Q: What does optB88-vdW give for IrRhSi2 [P21/m] (+1% biaxial strain in the (010) plane)?
A: The computed Eg is 0.0 eV.

Q: What does GFN1-xTB (tight binding) give for Ge₄Si₅C₃ [P3m1]?
A: The computed Eg is 0.0 eV.

Q: What does PBEsol+DMFT give for InTi [P4/mmm]?
A: The computed Eg is 0.0 eV.

Q: What does HSE12s give for Ni₃Pd₃GeSi₅ [P4mm] (under uniaxial strain of -3.6% in the [110] direction)?
A: The computed Eg is 0.0 eV.

Task: estimate the r²SCAN result for Ir3Si [I4/mcm] (+3% biaxial strain in the (001) plane).
Answer: computed Eg 0.0 eV

Q: What does PBEsol+DMFT give for Zr₂Ti₂O [P4/mmm] (in the unit cell of Hf₂Zr₂O)?
A: The computed Eg is 0.0 eV.

Task: estimate the r²SCAN result for Hf₃SrBa₂O₉ [P4/mmm] (pressurized to 6 GPa).
Answer: computed Eg 4.3 eV

Task: estimate the HSE result for GeTiO₃ [P4mm] (pressurized to 8 GPa).
Answer: computed Eg 2.6 eV

Task: estimate the HSE result for MgSr₄Ba [Amm2].
Answer: computed Eg 0.0 eV

Task: estimate the HSE06+D3(BJ) result for Sn₃S₂Se₄ [P3m1].
Answer: computed Eg 1.4 eV

Task: estimate the r²SCAN result for GaCd₂LiSe₃S [Cc].
Answer: computed Eg 0.9 eV

Q: What does HSE06+D3(BJ) give for C₂₁H₁₂OS₂ [P2/c]?
A: The computed Eg is 1.6 eV.

Task: estimate the HLE17 result for InTi₂Hf₂ [Pmmm] (biaxial ε∥ = +2%, (001) plane).
Answer: computed Eg 0.0 eV

Q: What does HSE give for Bi₂Cd₂MgCaBa₂As₂ [Cm]?
A: The computed Eg is 0.6 eV.

Q: What does r²SCAN+rVV10 give for ordered Ti₀.₂₅Zr₀.₇₅Se₁.₅Te₀.₅ [P3m1] (pressurized to 4.5 GPa)?
A: The computed Eg is 0.0 eV.

Task: estimate the r²SCAN result for BiAu₂Pt₂Ba₂AsP₂ [P4mm].
Answer: computed Eg 0.0 eV

Q: What does HSE give for Zn₄O₃S [I4̄2m]?
A: The computed Eg is 2.3 eV.

Q: What does evGW0@r²SCAN give for ordered Cd₀.₂₅Zn₀.₇₅Se₀.₁₂₅S₀.₁₂₅Te₀.₇₅ [Cm]?
A: The computed Eg is 1.9 eV.

Q: What does HSE give for InBSb₂ [P3m1]?
A: The computed Eg is 0.0 eV.

Task: estimate the HSE result for HgK₂SiSSe₃ [Cm].
Answer: computed Eg 1.6 eV

Q: What does HSE give for SnMgS₂ [P4/nmm] (in the unit cell of MgSnSe₂)?
A: The computed Eg is 1.5 eV.

Q: What does HSE give for ordered Ba₀.₈Ca₀.₂O [I4/m]?
A: The computed Eg is 3.5 eV.

Q: What does PBEsol+SOC give for ScAl6GaN8 [P3m1] (+1.2% uniaxial strain along [0001])?
A: The computed Eg is 2.6 eV.

Q: What does HSE give for Mg7Sn [Fm-3m]?
A: The computed Eg is 0.0 eV.

Q: What does r²SCAN give for Zr₂Hf₂C₃O [R3̄m] (pressurized to 10 GPa)?
A: The computed Eg is 0.0 eV.

Q: What does HSE give for AlIn₆Sb₃As₄ [R3m]?
A: The computed Eg is 0.0 eV.

Task: estimate the HSE result for LaCaSe₂ [P4/mmm] (biaxial ε∥ = -0.75%, (001) plane).
Answer: computed Eg 0.0 eV

Q: What does revTPSS give for NbWO₄ [I4₁md]?
A: The computed Eg is 0.0 eV.

Q: What does HSE give for TaGa2O4 [Imma] (on the lattice of VGa2O4)?
A: The computed Eg is 0.0 eV.

Q: What does r²SCAN give for ordered MnAl₀.₅Ga₀.₅ [P4/mmm]?
A: The computed Eg is 0.0 eV.

Task: estimate the r²SCAN result for LaPdCuZn [R3m] (-1.5% biaxial strain in the (0001) plane, other dimensions held).
Answer: computed Eg 0.0 eV

Q: What does PBEsol0 give for Sn₃ZrSe₈ [P3̄m1] ([112̄0]–[0001] shear strain: +3.38%)?
A: The computed Eg is 1.5 eV.